First-principles data

Calculations on the gas-phase dissociation SiEtCl⁻ → SiCl + C2H5⁻ with ωB97M-V//ωB97X-D3(BJ) (remark: not checked against measurements) yield a ΔE$_{diss}$(0 K) of 4.04 eV.